compound; symmetry; functional; result
ScZrPt2; Amm2; r2SCAN meta-GGA; "volume-normalized absorption cross section of a small nanosphere in water (400–700 nm) 15 μm²/μm³; volume-normalized absorption cross section of a small nanosphere in water (700–1350 nm) 6.4 μm²/μm³"
tetragonal CaRh4Ge2; #136; r2SCAN meta-GGA; bulk modulus K 166 GPa
rhombohedral Sr2Mg3Al; #166; r2SCAN meta-GGA; bulk modulus K 32 GPa
La3Al2Ge4; C2/m; r2SCAN meta-GGA; "shortest Al–Ge distance 2.48 Å; shortest La–Ge distance 3.22 Å; shortest La–Al distance 3.23 Å"
orthorhombic Ta4Nb3Au; #47; r2SCAN meta-GGA; "ω_p 5.10 eV; Fermi velocity v_F (rms) 4.64 ×10⁵ m/s; bulk resistivity × electron mean free path 9.29 ×10⁻¹⁶ Ω m²; lowest Drude plasma frequency 4.30 eV; Drude plasma energy (maximum over directions) 5.86 eV; resistivity × MFP along the best axis 7.10 ×10⁻¹⁶ Ω m²"
monoclinic BiScGeO5; #15; r2SCAN meta-GGA; "zz component of the Bi electric-field-gradient tensor in its principal axis system -70.6 ×10²¹ V/m²; (V_xx − V_yy)/V_zz at the Bi site 0.63; absolute value of eQV_zz/h at the bismuth nucleus 720 MHz; frequency of the uppermost Bi NQR line 116 MHz; zz component of the Sc electric-field-gradient tensor in its principal axis system -6.82 ×10²¹ V/m²; (V_xx − V_yy)/V_zz at the Sc site 0.90"
rhombohedral Hf2AlC; #166; r2SCAN meta-GGA; "wavelength of the reflectance dip 420 nm; reflectivity at the bottom of the spectral dip 46 %"
LiGaVO4; C2/m; r2SCAN+U; ΔE_f -2.3 eV atom⁻¹